Computed values

formula & symmetry & system & method & remark & result \\
\hline
unsupported 12-cation-layer ZrO$_{2}$ (011) slab cleaved from the monoclinic P21/c phase & - & bare surfaces & r2SCAN+rVV10 & not checked against measurements & surface energy (mean of both faces) 1.80 J/m²; energy relative to the bulk monoclinic (P21/c) phase 355.6 meV per cation; magnitude of the difference between its faces' vacuum levels 0.00 eV \\
the reaction CHC* → CH* + C* on Co(0001) & - & - & r2SCAN+rVV10//rev-vdW-DF2 & the same calculation in rev-vdW-DF2 missed its lab check; its magnetic state may differ from rev-vdW-DF2's & activation barrier from the adsorbed reactant 1.84 eV \\
amorphous In-Ga-Zn oxide (In:Ga:Zn = 3:1:1) & - & O atom (bonded to 1 In, 1 Ga and 1 Zn; 3.91 Å from the defect) at an O vacancy holding one H (charge +1; as H on metal; the missing O was bonded to 3 In; nearest metals In at 2.1 Å, In at 2.1 Å, In at 2.1 Å, Ga at 3.5 Å and In at 3.8 Å) & r²SCAN & such values missed their lab check; a learned potential made the glass & quadrupole coupling C_Q of ¹⁷O 4.03 MHz; field-gradient asymmetry η 0.56 \\
clean Ru(0001) & - & reaction HfCp(OMe)3 → C8H13HfO3* + H* (by C-H scission; HfCp(OMe)3 = (cyclopentadienyl)trimethoxohafnium) at a full inhibitor layer of acetylacetone (enol) (bound by Hacac → C5H7O2* + ½ H2; 2.5 per nm²), less one molecule per cell,, 1.57 nm² supercell & r2SCAN+rVV10 & not checked against measurements; other bonds change too & reaction energy (from the separated reactants to the adsorbed products) -1.09 eV \\
wurtzite AlN with Hf on 6.25% of the cation sites and compensating vacancies on 2.08% of the cation sites & - & (0001) film at +2% biaxial strain, one quasi-random Al44Hf3N48 cell, single domain & r2SCAN+rVV10 & not checked against measurements & elastic constant C11 338 GPa; elastic constant C12 114 GPa; elastic constant C13 108 GPa; elastic constant C33 266 GPa; elastic constant C44 120 GPa \\
SiO$_{2}$ (amorphous) on Ga$_{2}$O$_{3}$(010) (β phase) & - & Si atom (bonded to 4 O at 1.60 to 1.62 Å; 6.4 Å into the amorphous SiO2 from the interface) in a stack & PBEsol ΔSCF on HSE06 geometries & atoms' shifts narrowly missed their lab check; one small model of the interface; the frozen core made Si's shifts 12% too large in test molecules & core-level Si 2p binding-energy shift (relative to the mean line inside the amorphous SiO2) 0.00 eV; initial-state part of the Si 2p shift (relative to the mean line inside the amorphous SiO2) -0.02 eV; final-state (screening) part of the Si 2p shift (relative to the mean line inside the amorphous SiO2) 0.02 eV \\
low-density amorphous InGaZnO$_{4}$ (5.24 g/cm³) & - & In atom (bonded to 6 O; 3.85 Å from the defect) at an O vacancy holding two H (charge +2; as one H on metal and a hydroxyl; the missing O was bonded to 2 Ga and 1 Zn; nearest metals Ga at 1.8 Å, Zn at 2.0 Å, Ga at 2.7 Å, Zn at 3.1 Å and Zn at 3.6 Å) & r²SCAN & such values missed their lab check, which had only other elements; a learned potential made the glass & quadrupole coupling C_Q of ¹¹⁵In 218 MHz; field-gradient asymmetry η 0.61 \\
the aqueous cleavage of the Si-Si bond of Si(SiH3)2(OH)-SiH3 (a cluster model of silicon) by HF with H3O⁺ & - & 3 further explicit waters, etchant at 1 mol/L, its parts already together, an alternative to the lowest path found, direct path with no adduct & PBE0-D3(BJ)/SMD//B3LYP-D4 & this method missed its lab check; a structure keeps a stray imaginary mode & Gibbs energy barrier at 25 °C (largest rise from the reactants or any minimum reached first) 132.2 kJ/mol \\
amorphous InGaZnO_x (In/Ga/Zn molar ratio 1/2/1) & - & O atom (bonded to 1 In, 1 Ga and 2 Zn; 3.40 Å from the defect) at an O vacancy holding one H (charge +1; as H on metal; the missing O was bonded to 1 In, 2 Ga and 1 Zn; nearest metals Zn at 1.9 Å, In at 2.0 Å, Ga at 2.4 Å, Ga at 2.9 Å and Ga at 3.2 Å) & r²SCAN & not checked against measurements; a learned potential made the glass; includes a lasting rearrangement of the glass; without the cell's charged background, about 0.2 eV higher per unit of positive charge; with the core hole its sign may differ & initial-state O 1s binding-energy shift (relative to its element's mean in the defect-free film) 0.00 eV; initial-state O 1s binding-energy shift (relative to the same atom without the defect) -0.01 eV \\
gas-phase reaction Cu(acac)2 → Cu(CH3C(O)CHCO)(acac) + CH3 & - & acac: acetylacetonate & r2SCAN-D4//PBE0-D3(BJ) & not checked against measurements & reaction enthalpy at 298 K 292.0 kJ/mol \\
excess oxygen atom in a-Ti$_{42}$Si$_{8}$N$_{50}$ & - & single structural model, most stable position, neighboring titanium atoms at 1.97, 2.01, 2.14 and 2.20 Å, no zero-point correction & r²SCAN & not checked against measurements; a learned potential made the glass & solution energy at the most stable site (per atom, from triplet O2 gas) -4.70 eV \\
MoO$_{2}$NBr* dissociation to MoO$_{2}$N* and Br* on the Mo/N termination of β-Mo$_{2}$N(001) & - & - & r2SCAN+rVV10//rev-vdW-DF2 & the same calculation in rev-vdW-DF2 missed its lab check & activation barrier from the adsorbed reactant 0.02 eV \\
P42/nmc tetragonal HfO$_{2}$, Mg on 3.12% of cation sites, compensating O vacancies on 1.56% of O sites & - & film constrained in plane to the (111) net of the polar phase, biaxially strained by 0%, own lowest-energy orientation, alloy modeled by one Hf$_{31}$MgO$_{63}$ SQS & r2SCAN+rVV10 & the tetragonal cell is distorted, and is tetragonal only on average & mean Born effective charge of Mg 2.25 e; mean Born effective charge of Hf 5.18 e; mean Born effective charge of O -2.58 e \\
MoF$_{6}$ adsorbed on hydroxylated α-Al$_{2}$O$_{3}$(0001) with 15.3 × 10¹⁴ bridging OH per cm² & - & molecular adsorbate, areal density 0.73 nm⁻² & HSE06-D3//r2SCAN+rVV10 & not checked against measurements; a bond of the surface opens & adsorption energy (negative if bound) -0.72 eV \\
α-cristobalite SiO$_{2}$ (101) with silanol number α$_{OH}$ = 4.9 nm⁻² (single silanols) & - & Al atom (bonded to 3 C, and to O of the surface) of intact adsorbed AlMe3, adsorbed at a surface density of 0.61 × 10¹⁴ per cm² & PBEsol ΔSCF on r2SCAN+rVV10 geometries & its lab check passed, but had no case like this; its calibration, in a metal, may not carry over & core-level Al 2p3/2 binding energy (from the vacuum level of the adsorbate-free surface, calibrated to one measured line) 77.95 eV \\
an adlayer of MoCp on Mo(110) & - & 1.75 nm² cell & r2SCAN+rVV10//rev-vdW-DF2 & not checked against measurements & mean formation energy per adsorbate (0.6 per nm², against Mo(s), CH4(g) and H2(g)) 5.58 eV; mean formation energy per adsorbate (1.7 per nm², against Mo(s), CH4(g) and H2(g)) 4.95 eV; mean formation energy per adsorbate (2.9 per nm², against Mo(s), CH4(g) and H2(g)) 5.07 eV; mean formation energy per adsorbate (3.4 per nm², against Mo(s), CH4(g) and H2(g)) 5.07 eV; mean formation energy per adsorbate (4.0 per nm², against Mo(s), CH4(g) and H2(g)) 5.16 eV \\
interstitial H at the coincidence interface of tetragonal MoSi2(110) with N-terminated WC-type TaN(0001) & - & one solute atom per 0.71 nm², matched at 4:9 surface cells, rotated by 0.1°, TaN strained by 2.8% and 2.5% & GGA-PBEsol & not checked against measurements; an idealized interface, with no sites tried inside the TaN & segregation energy from an interstitial site in bulk MoSi2 (negative if bound) (most stable site) -1.72 eV \\
reaction Ti(CH3NCH2)(N(CH3)2)3* → Ti(N(CH3)2)3* + CH3NCH2* on Si-terminated C54-TiSi2(111) & - & - & RPBE//rev-vdW-DF2 & this method puts whole depositions too far uphill & reaction energy (each species adsorbed separately) -0.48 eV \\
ruthenium monosilicide & Pm$\bar{3}$m & free-standing 0.57 nm diameter [100] nanowire, 6-atom Ru$_{3}$Si$_{3}$ repeat unit & RPBE on rescaled r2SCAN geometries & - & density of states at the Fermi level 0.470 states/(eV atom) \\
pair of neutral C and Mn atoms in vacuum & - & lowest state found, E(AB) − E(A) − E(B) & scalar-relativistic r2SCAN & not checked against measurements & interaction energy (0.1 Å apart) 10764.3 eV; interaction energy (0.125 Å apart) 7519.2 eV; interaction energy (0.15 Å apart) 5497.7 eV; interaction energy (0.2 Å apart) 3169.8 eV; interaction energy (0.25 Å apart) 1957.0 eV; interaction energy (0.3 Å apart) 1281.2 eV \\
clean Cu(100) & - & reaction SiMe3(NMe2) → SiMe3* + NMe2* (dissociative adsorption), 1.01 nm² surface cell & r2SCAN+rVV10 & - & Bader charge of the reacting Si atom at the transition state 2.46 e; Bader charge of the reacting N atom at the transition state -1.16 e \\
the first transition state in the aqueous oxidation of the Si-H bond of Si(OH)-H on an edge of a ten-atom cage cut from silicon and capped with H, as on a (100) face (a cluster model of silicon) by H2O2 & - & 3 further explicit waters, etchant at 1 mol/L, multistep oxidation; at this point: Si-O forms and H transfer & B3LYP-D4/C-PCM & - & Si-H distance (bond to the leaving group) 1.536 Å; magnitude of the imaginary frequency 350 cm-1; Si-O distance (forming bond) 2.007 Å; angle between the forming bond and the bond to the leaving group 173 degrees \\
gas-phase reaction Hf(CH3O)3Cp + C6H5OH → Hf(OC6H5)(CH3O)3 + CpH & - & second reactant: a molecular model of a phenolic hydroxyl; surface modeled: an oxidised carbon mask, or a resist & ωB97M-V//ωB97X-D3(BJ) & - & Eckart tunneling factor at the highest transition state (100 °C) 2.2; Eckart tunneling factor at the highest transition state (200 °C) 1.6; Eckart tunneling factor at the highest transition state (300 °C) 1.4; Eckart tunneling factor at the highest transition state (400 °C) 1.3 \\
W/Ta(7 ML)/W heterostructure with all layers bcc (110) & - & bottom-up layer order, up to 2.7% applied strain, close-packed rows parallel & r²SCAN & an idealized interface & net Bader charge per area of the lower W -3.1 e/nm²; net Bader charge per area of the Ta 6.3 e/nm²; net Bader charge per area of the upper W -3.1 e/nm² \\
amorphous InGaZnO_x (In/Ga/Zn molar ratio 2/1/2) & - & Zn atom (neighbours O at 1.89, 2.00, 2.01 and 2.13 Å; nearest metal Zn at 2.99 Å; 3.56 Å from the defect) at interstitial H (charge +1; as a hydroxyl; nearest metals Ga at 2.3 Å, Zn at 2.5 Å, In at 2.5 Å, Ga at 2.6 Å and Zn at 2.9 Å) & LAK ΔSCF on r2SCAN geometries & not checked against measurements; a learned potential made the glass; without the cell's charged background, about 0.2 eV higher per unit of positive charge & core-level Zn 2p binding-energy shift (relative to its element's mean in the defect-free film) 0.21 eV \\
wurtzite Al0.83Sc0.17N with Ga on 50% of the cation sites & - & stress-free, one quasi-random Ga24Al16Sc8N48 cell, single domain & HSE & not checked against measurements & piezoelectric constant e33 1.41 C/m²; piezoelectric constant e31 -0.55 C/m²; piezoelectric constant e15 -0.29 C/m²; piezoelectric constant e31,f of a clamped film -1.08 C/m² \\
perovskite SrTiO3 with 3 Ba for Sr in 4 formula units & - & lowest arrangement found, (001) film clamped to the lattice of SrVO3, space group P4mm, pseudocubic axes a ≤ b & r2SCAN+rVV10 & not checked against measurements; functionals give different forms of the perovskite cell; for one orientation of the dopants; omits the quantum motion that keeps real SrTiO3 non-polar; includes local shifts around the defects & mean polar displacement of Ti along a 0.000 Å; mean polar displacement of Ti along b 0.000 Å; mean polar displacement of Ti along c 0.280 Å \\
ScIr3Si7 & R-3c & r2SCAN structure & LAK & its Fermi surface is small, so slight doping could change this greatly & ballistic conductance per area (across the (0001) plane) 0.0198 ×10¹⁵ S/m²; ballistic conductance per area (across the (10-10) plane) 0.0248 ×10¹⁵ S/m²; ballistic conductance per area (across the (11-20) plane) 0.0247 ×10¹⁵ S/m²; ballistic conductance per area (across the (10-11) plane) 0.0251 ×10¹⁵ S/m² \\
gas-phase dissociative electron attachment e⁻ + Ta(NtBu)(NEt2) → Ta(NEt2)⁻ + NtBu & - & - & B2GP-PLYP-D3(BJ)//ωB97X-D3(BJ) & not checked against measurements & thermochemical threshold energy at 0 K 6.24 eV \\
gaseous Mg(NH2)(NEt2) & - & name: amido(diethylamido)magnesium & ωB97M-V//ωB97X-D3(BJ) & not checked against measurements & vertical ionization energy 7.33 eV; adiabatic ionization energy 7.07 eV; adiabatic electron affinity 0.03 eV; anion vertical detachment energy 0.72 eV \\
c-elemental silicon & - & interstitial chromium atom paired with germanium at a substitutional site, charge +1, spin 5/2, about C2v symmetry, nucleus: Ge with 4 Si at 2.39 to 2.47 Å and 1 Cr at 2.78 Å, part of the defect, 2.78 Å from the atom with the most spin & HSE & the isotropic part lacks core polarization & principal ⁷³Ge hyperfine value (smallest in size) 0.41 MHz; principal ⁷³Ge hyperfine value (middle in size) 1.05 MHz; principal ⁷³Ge hyperfine value (largest in size) -1.38 MHz \\
H-terminated Si(001)-(2×1) apart from the reaction site, with one Ga atom in the nearest equivalent top-layer site not bonded to the reaction site & - & reaction Si2H6(g) → SiH3* + SiH3* (dissociative adsorption) at the two atoms of one dimer (bare Si and bare Si), Ga not H-terminated, 2.36 nm² slab cell & HSE06-D3(BJ)//r2SCAN+rVV10 & not checked against measurements & adsorption energy before reaction (negative if bound) -0.79 eV; reaction energy (from the separated reactants to the product) -2.90 eV \\